CH$_2$CHCH at Ni-terminated Ni$_2$Si(100) (δ phase, b < a < c axis convention) precovered by 11.5 Si per nm², slab cell with a surface area of 1.05 nm² by rev-vdW-DF2 (remark: the surface itself rearranges) → shortest bond from adsorbate C to surface Si 1.86 Å, longest C-H bond length within the adsorbate 1.11 Å, longest C-C bond length within the adsorbate 1.49 Å
In-Ga-Zn oxide (amorphous, 2:1:1 metal atomic ratio), Ga atom (bonded to 4 O at 1.80 to 1.90 Å), pristine, quenched model 8 by r2SCAN with semicore states (remark: such values missed their lab check; a learned potential made the glass) → quadrupole coupling C_Q of ⁷¹Ga 24.7 MHz
aluminum nitride (AlN), Si$_{\mathrm{Al}}$-Mg$_{\mathrm{Al}}$ complex, charge +1, spin 1/2, about C1 symmetry, nucleus: N with 3 Al at 1.90 to 1.91 Å and 1 Mg at 2.24 Å, with the most spin by DD-PBE0 on HSE06 geometries → isotropic ¹⁴N hyperfine coupling a 16.1 MHz, axial ¹⁴N hyperfine coupling b (A∥ = a + 2b) 31.0 MHz, quadrupole coupling eQVzz/h of ¹⁴N 5.16 MHz, net spin on the atom (in its Voronoi cell) 0.654 electrons
Ge on Si's site near the interface of SiO2 on Si0.75Ge0.25(001) strained to Si, 1.2 Å into the amorphous SiO2 from interface 1, at a site bonded to 4 O by TASK (remark: one site in one model; shallow levels aren't counted) → stable charge across the gap of Si0.75Ge0.25 0.00 e
step Si$_3$H$_8$* + F* → SiH$_3$SiH$_2$SiH$_2$* + HF* on ZrSi$_2$(021) in the setting with c < a < b, Si-terminated by harmonic transition-state theory on RPBE//rev-vdW-DF2 (remark: an adsorbed state has a lower form, perhaps behind a barrier; a pose with a barely broken bond is lower; the path may rise further; a lower path, on which other bonds change too, may exist; only an estimate, as no saddle converged) → log10 of the forward rate constant in s⁻¹ (200 °C, per site at unit coverages) 2.9, log10 of the forward rate constant in s⁻¹ (300 °C, per site at unit coverages) 4.7, log10 of the forward rate constant in s⁻¹ (400 °C, per site at unit coverages) 5.9
reaction Hf(NH2)Cp2Cl* → Hf(HCl)Cp2(NH)* on Hf/N-terminated HfN(100) by harmonic transition-state theory on rev-vdW-DF2 (remark: this method missed its lab check on barriers; the barrier may be far too high, as the path may not begin at the reactant's lowest pose; the path's real top is probably higher; probably too high; only an estimate, as no saddle converged; a reactant or product has no intact minimum) → log10 of the forward rate constant in s⁻¹ (200 °C) -26.7, log10 of the forward rate constant in s⁻¹ (300 °C) -19.3, log10 of the forward rate constant in s⁻¹ (400 °C) -14.1
low-density amorphous structure of InGaZnO$_4$ at 4.75 grams per cubic centimetre, In atom (neighbours O at 2.07, 2.11, 2.11, 2.18 and 2.27 Å; nearest metal Zn at 3.28 Å; 3.51 Å from the defect) at an O vacancy holding one H (charge 0; as H on metal; the missing O was bonded to 1 In and 3 Zn; nearest metals Zn at 1.8 Å, Zn at 1.9 Å, In at 2.1 Å, Zn at 2.3 Å and Zn at 3.4 Å) by LAK on r2SCAN geometries (remark: a learned potential made the glass; this form is never the stable one in HSE06) → net s spin on the atom (in its PAW sphere) 0.001 electrons, net p spin on the atom (in its PAW sphere) 0.000 electrons, net d spin on the atom (in its PAW sphere) 0.000 electrons
single N atom adsorbed on W(100) by r2SCAN+rVV10 (remark: probably depends on the cell's size; the slab's magnetism may be an artefact) → distance to the nearest W atom (at the easiest hop's saddle) 1.89 Å, height above the clean surface's outermost atom (at the easiest hop's saddle) 1.14 Å, Bader charge (at the easiest hop's saddle) -1.25 e, magnitude of its Hirshfeld spin moment (at the easiest hop's saddle) 0.00 μB
3C-silicon carbide [F-43m], Mg$_{\mathrm{Si}}$, 3C polytype, charge +1, spin 3/2, about Td symmetry, nucleus: Si with 4 C at 1.88 Å, 4.61 Å from the atom with the most spin, mean of 12 alike by DD-PBE0 on HSE06 geometries (remark: the isotropic part lacks core polarization) → isotropic ²⁹Si hyperfine coupling a 0.07 MHz, axial ²⁹Si hyperfine coupling b (A∥ = a + 2b) -0.43 MHz
monoclinic zirconium oxide [P2$_1$/c], Se$_{\mathrm{O}}$, 4-coordinate O site, mean O–Zr bond length 2.21 Å, spin-only moments 0 μB (charge +4) and 1 μB (charge +3), charge +3 in a higher-lying local minimum by r2SCAN (remark: it has rearranged away from the named sites; one charge is never the lowest (negative U); such energies were too low in their lab check) → vertical emission energy if radiative (electron capture at charge +4) 0.51 eV
cleavage of the Si–C bond in Si(OH)F$_2$-CH$_3$, a molecular model of low-k organosilicate glass, by aqueous H$_3$PO$_4$, 3 extra explicit H2O, [etchant] = 1 M, associative pathway by PBE0-D3(BJ)/SMD//B3LYP-D4 (remark: this method missed its lab check) → Gibbs energy barrier at 25 °C (largest rise from the reactants or any minimum reached first) 159.8 kJ/mol, log10 of the Eyring rate per bond in s⁻¹ (25 °C, 1 mol/L of etchant) -15.2
regular near-interface Si-Si bond in SiO$_2$/Si(001) after N addition (model 3), 1.6 Å from interface 1 on the Si side by HISS (remark: one site in one model; one charge is only metastable; the defect moves or rebonds away from this site; its rebonding leaves an atom further out short of a bond; the same calculation in HSE06 missed its lab check) → transition level above valence band of Si (+1/0) 1.58 eV
phosphorus (P) [Cmce], A17-type structure, a shortest and b longest axis by r2SCAN+rVV10 → lattice constant a 3.300 Å, lattice constant b 10.681 Å, lattice constant c 4.464 Å
interstitial F at the (110) twin boundary in MnP-type NiSi, most stable interstitial site that displaces no host atom, one solute atom per 0.68 nm² by r2SCAN (remark: not checked against measurements) → segregation energy from an interstitial site in bulk NiSi (negative if bound) -0.74 eV
boron nitride [#216], Cu-on-B substitution, charge -1, spin 1/2, about Cs symmetry, nucleus: N with 3 B at 1.49 to 1.51 Å and 1 Cu at 1.81 Å, 1.81 Å from the atom with the most spin, mean of 2 alike by HSE06 → principal ¹⁴N hyperfine value (smallest in size) 1.27 MHz, principal ¹⁴N hyperfine value (middle in size) 1.41 MHz, principal ¹⁴N hyperfine value (largest in size) 15.8 MHz, core-polarization part of the isotropic ¹⁴N hyperfine coupling -4.25 MHz
adsorbed OC(O)CHCO on Rh(100) by r2SCAN+rVV10//rev-vdW-DF2 (remark: the same calculation in rev-vdW-DF2 missed its lab check) → formation energy (against H2O(g), CH4(g) and H2(g)) 3.65 eV
α-cristobalite SiO$_2$(101) at 4.9 NH$_2$/nm², etch step (*O)SiF3 + HF(g) + H2O(g) → *OH + H2O(g) + SiF4(g) (HF breaking the last Si-O back bond, with H2O as the proton's relay; once the site has reacted with 2 HF), A$_{cell}$ = 1.63 nm² by r2SCAN+rVV10 (remark: the saddle covers only a later part of the step; the surface is metastable, as it has a lower form) → zero-point correction to the transition-state energy (relative to the separated reactants) 0.17 eV
aqueous conversion of [Ce(C6H5O7)(OH)(H2O)4] (square antiprismatic, singlet, ligand bound by 1 alcohol O and 2 carboxyl O, protonated at carboxyl O) to [Ce(C6H5O7)(OH)(H2O)4] (dodecahedral, singlet, ligand bound by 1 alcohol O and 2 carboxyl O, protonated at carboxyl O), ligand, in any protonation state: citrate by ωB97M-V/SMD//B3LYP-D4 with 12 explicit outer waters and a learned potential's vibrations (remark: not checked against measurements; unsure by about 10 kJ/mol) → standard Gibbs energy change at 25 °C 37.0 kJ/mol
Al(CH$_3$)$_2$Cl on Al/Co-terminated CoAl(110) with 6.6 preadsorbed CO per nm², slab cell with a surface area of 0.91 nm² by rev-vdW-DF2 → net Bader charge on the adsorbate 0.07 e, work function change on adsorption -0.25 eV, highest harmonic wavenumber of the adsorbate 3012 cm-1
uncovered (111) face of copper, Al atom (bonded to 4 Cl) of intact adsorbed Al2Cl6, adsorbate coverage of 1.14 per nm² by r2SCAN ΔSCF on r2SCAN+rVV10 geometries (remark: its lab check passed, but had no case like this; partly dissociated, with a bond stretched by over 18%; its calibration, in a metal, may not carry over; at best metastable, as a reacted form is lower) → core-level Al 2p3/2 binding energy (from the Fermi level, calibrated to one measured line) 75.40 eV
Al$_3$Hf [I4/mmm], free-standing 0.45 nm thick (101) film, Al3Ti-type (D022), 5 atomic planes, Al termination on both sides, truncated 0.90 Å above the next Al layer by RPBE on rescaled r2SCAN geometries (remark: this method missed its lab check on elements' work functions) → work function 3.93 eV
magnesia (MgO), Ga$_{\mathrm{Mg}}$-F$_{\mathrm{O}}$ complex, charge +1, spin 1/2, about C4v symmetry, nucleus: Mg with 6 O at 2.07 to 2.11 Å, 4.24 Å from the atom with the most spin, mean of 4 alike by DD-PBE0 on HSE06 geometries (remark: this charge is never the stable one) → quadrupole coupling eQVzz/h of ²⁵Mg -0.78 MHz, net spin on the atom (in its Voronoi cell) 0.007 electrons
second intermediate in the aqueous cleavage of the Si-Si bond of SiF3-SiH2CH3 (a cluster model of carbon-doped silicon) by OH⁻, 3 further explicit waters, etchant at 1 mol/L, associative path; at this point: with the bond broken and a new group on the center by B3LYP-D4/C-PCM → Si-Si distance (bond to the leaving group) 4.201 Å, Si-O distance (new bond) 1.576 Å, angle between the new bond and the bond to the leaving group 80 degrees
reaction NiCp2(g) + 20 N2O(g) → Ni(s) + 10 CO2(g) + 5 H2(g) + 20 N2(g) by CCSD(T) with measured sublimation enthalpies → reaction enthalpy at 298 K -61.38 eV
metathesis reaction VOCl$_3$ + SiH(CH$_3$)$_3$ → VH(O)Cl$_2$ + SiCl(CH$_3$)$_3$ in the gas phase by PBE0-D3(BJ)//ωB97X-D3(BJ) (remark: not checked against measurements) → reaction enthalpy at 298 K 20.6 kJ/mol
sixfold-coordinated site on the α-AlF$_3$ (01-12) surface, reaction Al* + TMEDA(g) → Al(TMEDA)* (TMEDA = tetramethylethylenediamine) at a top Al atom (originally bonded to 6 F), 1.92 nm² slab cell by HSE06-D3(BJ)//r2SCAN+rVV10 (remark: not checked against measurements) → reaction energy of the ligand's uptake -2.67 eV
interstitial hydrogen in amorphous gallium zinc oxide (Ga:Zn = 1:2), model 4 (156 atoms/cell), Fermi level at E$_C$, reservoir ½H$_2$ by HISS (remark: a learned potential made the glass; not checked against measurements; includes a lasting rearrangement of the glass) → formation energy at the most stable site (charge -1, as a hydroxyl beside two trapped electrons) -0.17 eV
hafnon (hafnium orthosilicate), Ti$_{\mathrm{Hf}}$-P$_{\mathrm{Si}}$ complex, charge +1, C2v symmetry, local vibrational mode: the only one by r2SCAN (remark: may lie within the host's longitudinal optical band) → share of the mode's kinetic energy (on the defect's P) 0.28, share of the mode's kinetic energy (on an O 1.53 Å from the defect's P, the higher in share of 2 such) 0.16, share of the mode's kinetic energy (on an O 1.53 Å from the defect's P, the lower in share of 2 such) 0.15, share of the mode's kinetic energy (on an O 1.55 Å from the defect's P, the higher in share of 2 such) 0.07, share of the mode's kinetic energy (on an O 1.55 Å from the defect's P, the lower in share of 2 such) 0.07, angle of the motion from the c axis (for the defect's P) 0 degrees
the aqueous oxidation of the Si-Ge bond of SiH2-Ge on an edge of a ten-atom cage cut from silicon and capped with H, as on a (100) face, with Si elsewhere (a cluster model of SiGe) by H2O2, 3 further explicit waters, etchant at 1 mol/L, multistep oxidation by LC-ωPBE-D3(BJ)/SMD//B3LYP-D4 (remark: this method missed its lab check) → Gibbs energy of the reactant complex relative to the separated reactants (25 °C) 25.4 kJ/mol, Gibbs energy of the intermediate relative to the separated reactants (adduct, 25 °C) 109.1 kJ/mol, Gibbs energy of the second transition state relative to the separated reactants (Ge-O forms, Si-Ge breaks, O-O breaks and 2 H transfers, 25 °C) 130.1 kJ/mol, Gibbs energy of the product complex relative to the separated reactants (25 °C) -368.6 kJ/mol
gas-phase dissociation InCl2(iPr-amd) → InCl2 + iPr-amd, iPr-amd: N,N'-diisopropylacetamidinato by ωB97M-V//ωB97X-D3(BJ) (remark: not checked against measurements) → bond dissociation energy at 0 K 3.69 eV
amorphous In-Ga oxide (In:Ga = 1:2), Ga atom (bonded to 4 O; 3.54 Å from the defect) at an O vacancy with one H 4.3 Å away (charge +1; as H on metal; the missing O was bonded to 1 In and 2 Ga; the metals nearest to the vacant site are Ga at 1.9 Å, In at 2.0 Å, Ga at 2.3 Å, In at 2.9 Å and Ga at 3.5 Å) by r2SCAN (remark: not checked against measurements; a learned potential made the glass; without the cell's charged background, about 0.2 eV higher per unit of positive charge; with the core hole its sign may differ) → initial-state Ga 1s binding-energy shift (relative to its element's mean in the defect-free film) 0.78 eV, initial-state Ga 1s binding-energy shift (relative to the same atom without the defect) 0.52 eV
a free-standing (101) film of 8 cation layers cut from tetragonal (P42/nmc) HfO2, indexed on a 3.6 × 3.6 × 5.2 Å cell, with 4 H2O taken up on each face per 45 Å² cell by PBEsol on r2SCAN+rVV10 geometries (remark: the same calculation in r2SCAN+rVV10 missed its lab check; it may have no barrier to the lower form; only metastable) → surface energy (mean of both faces, relative to the crystal and free H2O at 0 K) -0.34 J/m², energy change from the bare film (per H2O taken up, negative if favorable) -1.104 eV